Computed values

compound	symmetry	method	direct absorption onset at α = 1 μm⁻¹ [eV]	computed absorption edge offset above E_g [eV]	direct absorption onset at α = 10 μm⁻¹ [eV]	α at 589 nm (direct transitions only) [per μm]	ideal solar cell efficiency for a 0.5 μm thick absorber with direct absorption only [%]
SnV₃Br₈ (tin vanadium bromide)	R3̄m, no. 166	r2SCAN+U+rVV10 shifted to the HSE06 gap	3.31	0.10	3.97	0.00	1.9
C5H4Cl2N2O	Pna21	r2SCAN+rVV10 shifted to the HSE06 gap	5.03	0.05	5.10	0.00	0.0
SrCr2O4	P21/m	r2SCAN+U shifted to the HSE06 gap	4.17	0.15	4.32	0.00	0.0
YInSnBr₆ (yttrium indium tin bromide)	P312, no. 149	r2SCAN+rVV10 shifted to the HSE06 gap	3.57	0.12	3.90	0.00	1.0
CsMgRhCl₆ (cesium magnesium rhodium chloride)	P312, no. 149	r2SCAN+rVV10 shifted to the HSE06 gap	3.66	0.02	3.74	0.00	0.7
C6H16Cl2N2Pd	Cc	r2SCAN+rVV10 shifted to the HSE06 gap	4.13	0.04	4.23	0.00	0.0
AcScGa₂O₆ (actinium scandium gallium oxide)	R3̄, no. 148	r2SCAN shifted to the HSE06 gap	4.97	0.09	5.97	0.00	0.0
C10H18O4Pb	P-1	r2SCAN shifted to the HSE06 gap with spin–orbit coupling	5.37	0.07	5.52	0.00	0.0